formula & case & theory & remark & Fermi-referenced Ru 3d5/2 XPS binding energy calibrated to a single measured peak [eV] & Ru 3d5/2 BE shift from the substrate signal [eV] & initial-state term of ΔEB(Ru 3d5/2) relative to the substrate line [eV] & Ru 3d5/2 XPS shift due to final-state effects, measured from the substrate's own peak [eV] \\
\hline
Ru(0001), with a quarter layer of O in hcp hollows (2×2) & surface Ru atom (bonded to 9 Ru, and to N of the adsorbate; 1.1 Å below the adsorbate-free surface's top heavy atom; one of 2 alike) beside intact adsorbed Zr(NMe2)4, coverage 0.99 per nm² & r2SCAN ΔSCF on r2SCAN+rVV10 geometries & its lab check passed, but had no case like this & 279.68 & -0.31 & -0.26 & -0.05 \\